Simulation summary

compound & theory & remark & Ru-H bond length in the transition state (breaking bond) [Å] & modulus of the imaginary harmonic frequency of the transition structure on a rigid slab [cm^-1] & net QTAIM charge on the adsorbate in the transition state [e] & zero-point energy correction to the forward activation energy [eV] \\
\hline
*RuH₂(PF₃) → *RuH(PF₃) + *H over Ru(0001) & rev-vdW-DF2 & the barrier may be too low, as DFT didn't follow the whole path & 2.53 & 269 & -0.36 & -0.01 \\